Calculated properties

| crystal | space group | case | theory | remark | calculated bandgap energy [eV] |
|---|---|---|---|---|---|
| tetragonal La$_{3}$Cr$_{2}$N$_{6}$ (lanthanum chromium nitride) | I4/mmm | - | PBEsol+DMFT | - | 0.00 |
| monoclinic Ti$_{3}$Nb$_{2}$C$_{4}$ (titanium niobium carbide) | C2/m | (001) surface, 13.1 Å film | DFT (LDA) | - | 0.00 |
| orthorhombic YbBr$_{2}$ (ytterbium bromide) | Pbcn | (010) surface, 8.1 Å film | HSE12s | - | 4.03 |
| tetragonal intermetallic Sr$_{2}$AgZn | P4/mmm | - | HSE12 | - | 0.00 |
| monoclinic FrVTe$_{2}$ (francium vanadium telluride) | C2/c | (001) surface, 11.3 Å film | DFT-HSE06 | doubtful | 0.91 |
| orthorhombic K$_{2}$PdS$_{2}$ (potassium palladium sulfide) | Pbam | (100) surface, 10.2 Å film | HISS | - | 1.68 |
| orthorhombic intermetallic Ca$_{8}$Pd$_{3}$Au$_{3}$Zn$_{2}$ | Fmm2 | - | DFT-HSE06 | - | 0.00 |
| monoclinic CdHg$_{2}$Zn$_{2}$Te$_{5}$ (cadmium mercury zinc telluride) | C2 | (100) surface, 20.0 Å film | vdW-DF3-opt2 | - | 0.67 |
| orthorhombic intermetallic Ba$_{2}$CdBi$_{2}$ | Cmc2$_{1}$ | - | DFT-HSE06 | - | 0.45 |
| intermetallic MgRuGa | - | film with its surfaces parallel to the (110) planes, about 14 Å thick, with Sn for the outermost Ga | DFT-HSE06 | - | 0.00 |
| tetragonal Li$_{2}$BaSiTe$_{4}$ | I$\bar{4}$2m | (100) surface, 7.5 Å film | HSEsol | - | 2.44 |
| monoclinic intermetallic YAu$_{6}$Al | C2/m | (010) surface, 10.8 Å film | DFT-HSE06 | - | 0.00 |
| cubic Cs$_{2}$PoI$_{6}$ | Fm$\bar{3}$m | - | DFT-HSE06 | - | 2.46 |
| AgAuSn | F-43m | (110) surface, 13.6 Å film | DFT-HSE06 | - | 0.00 |
| rhombohedral intermetallic YRh$_{4}$Ga$_{2}$Al | R$\bar{3}$m | (10$\bar{1}$0) surface, 5.0 Å film | DFT-HSE06 | - | 0.00 |
| MgIrRhAl | F-43m | (110) surface, 8.5 Å film | DFT (LDA) | - | 0.00 |